Compound	Symmetry	System	Functional	Remark	Result
sinoite (disilicon dinitride oxide)	-	H_i, charge 0, spin 1/2, about Cs symmetry, nucleus: Si with 1 O at 1.62 Å and 3 N at 1.72 to 1.73 Å, 3.32 Å from the atom with the most spin, mean of 2 alike	PBEsol on HSE06 geometries	this charge is never the stable one	spin density integrated over the atom's Voronoi cell 0.001 electrons
monoclinic hafnium dioxide	-	F_O-V_O associate, charge 0, spin 1/2, on the O site with 4 Hf at a mean 2.20 Å and the O site with 3 Hf at a mean 2.08 Å, about C1 symmetry, nucleus: F with 3 Hf at 2.13 to 2.26 Å, part of the defect, 2.21 Å from the atom with the most spin	r2SCAN on HSE06 geometries	-	spin density integrated over the atom's Voronoi cell 0.047 electrons
diamond cubic Si	Fd-3m	Al on Si's site next to interstitial Co, charge 0, spin 1, about C3v symmetry, nucleus: Co with 1 Al at 2.42 Å and 9 Si at 2.47 to 2.77 Å, part of the defect and with the most spin	hybrid DFT (HSE06)	-	spin density integrated over the atom's Voronoi cell 1.795 electrons; integrated s spin density inside the atomic PAW sphere 0.008 electrons; Np↑ − Np↓ in the atom's PAW sphere 0.008 electrons; d contribution to the site's PAW-sphere spin magnetisation 1.788 electrons
beta-silicon nitride	-	Mg_Si, charge -1, spin 1/2, about Cs symmetry, nucleus: Si with 4 N at 1.73 Å, 4.17 Å from the atom with the most spin, mean of 2 alike	DD-PBE0 on HSE06 geometries	-	spin density integrated over the atom's Voronoi cell 0.000 electrons
4H-silicon carbide	-	O_C-V_Si associate, 4H polytype, charge +1, spin 3/2, on the hexagonal site of C and the quasi-cubic site of Si, about Cs symmetry, nucleus: C with 3 Si at 1.84 to 1.85 Å, with the most spin, mean of 3 alike	r2SCAN on HSE06 geometries	a state with opposed spins is lower; not HSE06's ground state	spin density integrated over the atom's Voronoi cell 0.756 electrons
cubic Y2O3	Ia-3	interstitial O, charge +1, spin 1/2, about C1 symmetry, nucleus: Y with 7 O at 2.18 to 2.33 Å, 2.31 Å from the atom with the most spin	hybrid DFT (HSE06)	-	spin density integrated over the atom's Voronoi cell -0.005 electrons; Np↑ − Np↓ in the atom's PAW sphere -0.003 electrons; d contribution to the site's PAW-sphere spin magnetisation -0.007 electrons; atomic f spin population ρf (PAW sphere) -0.001 electrons
α-quartz SiO2	P3221	vacancy of Si, charge -3, spin 1/2, about C1 symmetry, nucleus: Si with 4 O at 1.61 to 1.62 Å, part of the defect, 3.88 Å from the atom with the most spin	hybrid DFT (HSE06)	HSE06, which gave the structure, may spread the hole too far	spin density integrated over the atom's Voronoi cell 0.000 electrons
zinc-blende GaP	F-43m	vacancy of Ga, charge -1, spin 1, about C3v symmetry, nucleus: P with 3 Ga at 2.34 to 2.36 Å, with the most spin, mean of 3 alike	DD-PBE0 on HSE06 geometries	-	spin density integrated over the atom's Voronoi cell 0.417 electrons
anatase titania	-	Fe_Ti, charge 0, spin 2, about D2d symmetry, nucleus: Ti with 6 O at 1.89 to 2.01 Å, 3.78 Å from the atom with the most spin, mean of 4 alike	PBEsol on HSE06 geometries	-	spin density integrated over the atom's Voronoi cell 0.026 electrons
diamond (carbon)	-	B_C-V_C associate, charge -1, spin 1, about C3v symmetry, nucleus: C with 4 C at 1.50 to 1.55 Å, 1.5 Å from the atom with the most spin, mean of 6 alike	r2SCAN on HSE06 geometries	-	spin density integrated over the atom's Voronoi cell 0.000 electrons
zincblende SiGe	-	V_Ge-F_i associate, an ordered alloy, charge -2, spin 1/2, about Cs symmetry, nucleus: F with 1 Si at 1.62 Å, part of the defect, 2.77 Å from the atom with the most spin	PBEsol on HSE06 geometries	-	spin density integrated over the atom's Voronoi cell 0.017 electrons
alpha-germanium	-	V_Ge, at the measured lattice, charge -2, spin 1, about C3v symmetry, nucleus: Ge with 4 Ge at 2.45 to 2.51 Å, 2.51 Å from the atom with the most spin, mean of 6 alike	hybrid DFT (HSE06)	the ground state is unsure; probably depends on the cell's size; sensitive to the k-mesh	spin density integrated over the atom's Voronoi cell 0.058 electrons; integrated s spin density inside the atomic PAW sphere 0.004 electrons; Np↑ − Np↓ in the atom's PAW sphere 0.028 electrons; d contribution to the site's PAW-sphere spin magnetisation 0.002 electrons
monoclinic zirconium oxide	P21/c	Fe_Zr, charge -1, spin 5/2, about C1 symmetry, nucleus: Fe with 6 O at 1.96 to 2.34 Å, part of the defect and with the most spin	PBEsol on HSE06 geometries	-	spin density integrated over the atom's Voronoi cell 4.048 electrons
wurtzite zinc(II) oxide	P63mc	Mn_Zn, charge +2, spin 3/2, about Cs symmetry, nucleus: Mn with 4 O at 1.77 to 1.82 Å, part of the defect and with the most spin	DD-PBE0 on HSE06 geometries	-	spin density integrated over the atom's Voronoi cell 2.842 electrons
hexagonal lanthanum(III) oxide	-	O_i, charge -1, spin 1/2, about C2h symmetry, nucleus: La with 7 O at 2.27 to 2.80 Å, 4.89 Å from the atom with the most spin, mean of 4 alike	r2SCAN on HSE06 geometries	this charge is never the stable one	spin density integrated over the atom's Voronoi cell 0.000 electrons
InGaZnO4	P2/m	Zn on Ga's site, Ga and Zn ordered in rows, charge +1, spin 1, about Cs symmetry, nucleus: Zn with 5 O at 1.93 to 2.18 Å, part of the defect, 2.07 Å from the atom with the most spin	DD-PBE0 on HSE06 geometries	-	spin density integrated over the atom's Voronoi cell -0.003 electrons
rutile SnO2	P42/mnm	vacancy of Sn, charge -3, spin 1/2, about C1 symmetry, nucleus: Sn with 6 O at 1.96 to 2.11 Å, 3.84 Å from the atom with the most spin	hybrid DFT (HSE06)	-	spin density integrated over the atom's Voronoi cell 0.000 electrons